DFT results

Q: What does harmonic transition-state theory on optB88-vdW//rev-vdW-DF2 give for CH₃CH₂OH(ad) → CH₃CHOH(ad) + H(ad) on EtCp/Mo(110) (EtCp precoverage 2.3 × 10¹⁴ cm⁻²) (1.75 nm² cell) (remark: the same calculation in rev-vdW-DF2 missed its lab check on clean surfaces' barriers)?
A: The log10 kf(200 °C) in s⁻¹ is 2.4, the log10 kf(300 °C) in s⁻¹ is 3.9, the log10 kf(400 °C) in s⁻¹ is 5.0, the log10 of the reverse rate coefficient in s⁻¹ per surface site at 300 °C, for unit coverages of the reacting species is -0.4 and the log10(reaction probability per collision from the gas) at 300 °C, site blocking by the layer ignored is -7.3.

Q: What does rev-vdW-DF2 on r2SCAN+rVV10 geometries give for one Zr atom on a substrate-free InSe single layer with an isolated Se vacancy in the uppermost Se plane (remark: not checked against measurements; leaving the opening costs more)?
A: The trans-sheet penetration energy barrier measured from the deepest adsorption or binding site is 1.58 eV.

Task: estimate the ωB97M-V/C-PCM//B3LYP-D4 result for the aqueous cleavage of the Si-Si bond of SiH2(OH)-SiH3 (a cluster model of silicon) by HF2⁻ with NH4⁺ (3 further explicit waters, etchant at 1 mol/L, its parts already together, an alternative to the lowest path found, associative path) (remark: this method missed its lab check).
Answer: ΔG‡ at 25 °C (maximum rise in G from the reactants or any prior minimum) 77.9 kJ/mol

Task: estimate the LAK on r2SCAN geometries result for an O atom (bonded to 3 Ga; 3.48 Å from the defect) at an O vacancy (charge +2; the missing O was bonded to 3 Ga; nearest metals Ga at 1.9 Å, Ga at 2.4 Å, Ga at 2.7 Å, Ga at 3.0 Å and Ga at 3.2 Å) in amorphous Ga2O3 (remark: such values missed their lab check; a learned potential made the glass).
Answer: ¹⁷O C_Q 4.81 MHz

Q: What does HSE06 on r2SCAN geometries give for an O atom (bonded to 2 In and 1 Ga; to 3 In without the defect; 3.26 Å from the defect) at interstitial H (charge +1; as a hydroxyl; nearest metals Ga at 2.7 Å, Ga at 2.7 Å, In at 2.8 Å, In at 2.8 Å and In at 3.0 Å) in amorphous 4:1:1 indium-gallium-zinc oxide (remark: such values missed their lab check; a learned potential made the glass; the sign means little, as η is near 1)?
A: The ¹⁷O C_Q is 3.10 MHz.

Task: estimate the r2SCAN result for cubic rocksalt (B1) AlN with magnesium and tin substituting 16.7% and 16.7% of the cations, respectively (stress-free, one quasi-random Al32Mg8Sn8N48 cell) (remark: the same calculation in r2SCAN+rVV10 missed its lab check).
Answer: ΔE relative to wurtzite 324.9 meV per formula unit

Q: What does r2SCAN give for a Ga atom (bonded to 5 O; 3.99 Å from the defect) at an O vacancy (charge 0; the missing O was bonded to 3 Ga; nearest metals Ga at 1.6 Å, Ga at 1.7 Å, Ga at 2.1 Å, Zn at 2.8 Å and Ga at 3.0 Å) in amorphous GaZnO_x (Ga/Zn = 5/1) (remark: not checked against measurements; a learned potential made the glass; with the core hole its sign may differ)?
A: The initial-state Ga 1s core-level shift (CLS) from the mean Ga binding energy in the defect-free film is -0.37 eV and the change in the atom's initial-state Ga 1s binding energy on introducing the defect is -0.02 eV.

Task: estimate the HSE06 on r2SCAN geometries result for an O atom (bonded to 2 Ga; 2.79 Å from the defect) at an O vacancy holding one H (charge -1; as H on metal; the missing O was bonded to 1 In and 2 Ga; nearest metals In at 1.8 Å, Ga at 2.0 Å, Ga at 2.2 Å, Ga at 3.3 Å and Ga at 3.5 Å) in amorphous InGaO_x (In/Ga = 1/5) (remark: such values missed their lab check; a learned potential made the glass; metals trap two of the electrons, and in HSE06 such forms are almost never as stable as charge +1).
Answer: ¹⁷O C_Q -6.15 MHz

Task: estimate the r2SCAN on r2SCAN+rVV10 geometries result for a surface Ti atom (bonded to 8 Si, and to Cl of the adsorbate; 0.1 Å above the adsorbate-free surface's top heavy atom; one of 3 alike) beside reacted WCl6 (split into Cl3W (on Si and Ti) and 3 × Cl (on Ti)) on bare TiSi₂ (001) substrate (C54 phase) (coverage 0.64 per nm²) (remark: the thin slab distorts; the surface is metastable, as it has a lower form; other products may be lower).
Answer: net Bader charge of the titanium atom in the ground state 1.40 e, final-state partial charge on Ti from Bader analysis, including the charge of the core hole 1.00 e and difference between the highest and lowest initial-state Ti 2p3/2 shifts of like atoms 0.08 eV

Task: estimate the r2SCAN with semicore states result for an In atom (bonded to 5 O at 2.09 to 2.17 Å) in amorphous In-Zn oxide (In:Zn = 2:1) (defect-free, quenched sample 4) (remark: such values missed their lab check, which had only other elements; a learned potential made the glass).
Answer: ¹¹⁵In C_Q 272 MHz

Task: estimate the PBEsol on HSE06 geometries result for a tantalum–vacancy defect pair (Ta_Zr–V_O) in m-ZrO₂ (charge 0, spin 1/2, on the O site with 4 Zr at a mean 2.21 Å, about C1 symmetry, nucleus: Zr with 7 O at 2.04 to 2.27 Å, 3.58 Å from the atom with the most spin) (remark: not checked against measurements).
Answer: ⁹¹Zr nuclear quadrupole coupling constant (NQCC) -21.7 MHz

Q: What does r2SCAN give for an O atom (bonded to 2 In and 2 Ga; 3.99 Å from the defect) at an O vacancy (charge +2; the missing O was bonded to 4 In; nearest metals In at 2.1 Å, In at 2.2 Å, In at 2.2 Å, In at 2.2 Å and Ga at 3.4 Å) in amorphous In-Ga oxide (In:Ga = 1:1) (remark: such values missed their lab check; a learned potential made the glass)?
A: The ¹⁷O C_Q is -3.48 MHz and the η (EFG) is 0.55.

Task: estimate the r2SCAN+rVV10//rev-vdW-DF2 result for adsorbed Rh(C₂H₄)₂(acac) on rhodium (111) carrying 15.9 Zn adatoms/nm² (1.57 nm² cell, acac: acetylacetonate) (remark: the same calculation in rev-vdW-DF2 missed its lab check on clean surfaces; the slab's lower magnetic state isn't used).
Answer: adsorption energy ΔE_ads (exothermic negative) -1.00 eV

Q: What does r2SCAN+rVV10 give for a gain peak (mostly the scissor of CH2 bonded to two C) in the infrared difference spectrum (after less before, reacting groups only, field normal to the surface, 20 cm-1 line width) of the step O-H* + Ru(EtCp)(dmpd) → O-Ru(EtCp)* + Hdmpd (dmpd = 2,4-dimethylpentadienyl) on hydroxylated m-HfO₂(-111) with 2.3 terminal and 2.3 bridging OH groups per nm² (1.3 nm² cell) (remark: such values missed their lab check in r2SCAN+rVV10; the product may have lower forms)?
A: The ω_harm is 1454 cm⁻¹.

Q: What does HSE06 ΔSCF on r2SCAN geometries give for a tellurium–hydrogen defect pair (Te_As–Hᵢ) in zinc-blende GaAs (F-43m, #216) (charge 0, atom: Te with 4 Ga at 2.64 to 3.20 Å, part of the defect) (remark: such values missed their lab check, which had only other elements; one k-point can split like atoms by about 0.3 eV)?
A: The Te 3d core-level binding energy shift relative to substitutional Te on the As site in charge state +1 is -0.65 eV.

Q: What does r2SCAN give for a Ga dangling bond (backed by three As) near the interface of Al2O3 on In0.5Ga0.5As(110) (1.2 Å into the In0.5Ga0.5As from interface 1, the upper (110) face of In0.5Ga0.5As against Al2O3, total charge 0, reaction: Ga-H + H′2 → Ga-H′ + HH′) (remark: one path at one site in one model; only H's modes are counted, with one too many at the saddle; not checked against measurements)?
A: The change in forward barrier height due to zero-point energy, for hydrogen is 0.031 eV, the zero-point energy of the transition state minus that of the reactant state, with deuterium is 0.022 eV, the ΔE_ZPE,rev (H) is 0.055 eV, the ΔZPE of the reverse barrier with deuterium is 0.039 eV, the ZPE correction to the reaction energy (H) is -0.025 eV and the ZPE correction to ΔE_rxn with D in place of H is -0.017 eV.

Task: estimate the DD-PBE0 on HSE06 geometries result for strontium on the gallium site (Sr_Ga) in wurtzite GaN (P6₃mc, #186) (charge +1, spin 1, about Cs symmetry, nucleus: Ga with 4 N at 1.93 to 1.95 Å, 3.33 Å from the atom with the most spin, mean of 2 alike) (remark: the isotropic part lacks core polarization).
Answer: ⁶⁹Ga isotropic hyperfine coupling -4.99 MHz and axial hyperfine coupling constant b of ⁶⁹Ga (with A∥ = a + 2b) 0.28 MHz

Task: estimate the r2SCAN+rVV10 result for the band of the Si-O stretch of OH bonded to Si (mixed with the motion of the slab's own bonds; the lower in wavenumber of 2 such; 2 modes per cell) at the reacting site after the step O-H* + SiMe2(NMe2)2 → O-SiMe2(NMe2)* + HNMe2 on α-cristobalite SiO2(101) with 4.9 single silanols per nm² (1.6 nm² cell) (remark: not checked against measurements; the product may have lower forms).
Answer: surface-normal component of the infrared intensity per cell 130 km/mol

Task: estimate the PBEsol on r2SCAN geometries result for vacancy-assisted zinc migration in orthorhombic TiSi (Pnma, #62) (on Si's site, paired with a vacancy of Si, axes b < c < a) (remark: the same calculation in r2SCAN missed its lab check).
Answer: activation energy for diffusion with a frozen-in vacancy concentration 2.96 eV

Q: What does PBE0-D3(BJ) on r2SCAN+rVV10 geometries give for one H2O molecule in CaMgSi₂O₆ with an amorphous structure (at one cell's lowest site, centred 0.99 Å from the nearest atom of the undisturbed glass, closest contact H to O 1.41 Å) (remark: not checked against measurements; a learned potential made the glass; bonds of the glass change; for the intact gas, which may also react with the glass)?
A: The binding energy of the dissolved species in the host (free gas as zero, negative if bound) is -1.18 eV.

Task: estimate the HSE06 at r2SCAN's lattice result for hydrogen in an interstitial position (Hᵢ) in fluorite CaF₂ (charge +1, D2h symmetry, local vibrational mode: the 3rd highest of 3, a bend or wag of H across its bonds to F and F).
Answer: harmonic vibrational wavenumber 1067 cm⁻¹

Q: What does r2SCAN give for an In atom (bonded to 5 O; 3.45 Å from the defect) at interstitial H (charge -1; as H on metal; nearest metals Zn at 1.7 Å, In at 2.2 Å, In at 2.4 Å, Zn at 3.1 Å and In at 3.1 Å) in amorphous InZnO_x (In/Zn = 5/1) (remark: not checked against measurements; a learned potential made the glass; usually not the lowest form at this charge; includes a lasting rearrangement of the glass; without the cell's charged background, about 0.2 eV higher per unit of positive charge; with the core hole its sign may differ)?
A: The initial-state In 1s core-level shift (CLS) from the mean In binding energy in the defect-free film is 0.21 eV and the change in the atom's initial-state In 1s binding energy on introducing the defect is 0.24 eV.

Q: What does LAK on r2SCAN geometries give for an In atom (with a share of the trapped electrons; neighbours O at 2.21, 2.25, 2.25 and 2.35 Å; nearest metal In at 2.86 Å; 1.75 Å from the defect) at an O vacancy (charge 0; the missing O was bonded to 2 In and 1 Zn; nearest metals In at 1.8 Å, Zn at 2.0 Å, In at 2.1 Å, In at 3.5 Å and Ga at 3.5 Å) in amorphous In-Ga-Zn oxide (In:Ga:Zn = 4:2:3) (remark: such values missed their lab check, which had only other elements; a learned potential made the glass; the sign means little, as η is near 1)?
A: The ¹¹⁵In C_Q is -205 MHz and the η (EFG) is 0.93.

Task: estimate the rev-vdW-DF2 on r2SCAN+rVV10 geometries result for the reaction Ge-Se + NH3 → Ge-NH2 + H-Se of one molecule with one Ge-Se bond in GeSe with an amorphous structure (at one 2.4 Å bond picked as typical, with the attacked Ge bonded to 2 Se and 2 Ge, and the leaving Se to 2 Ge at an angle of 94° to the bond) (remark: not checked against measurements; a learned potential made the glass; other bonds change too).
Answer: pre-reactive complex energy relative to the separated reactants (free molecule and empty glass) 0.31 eV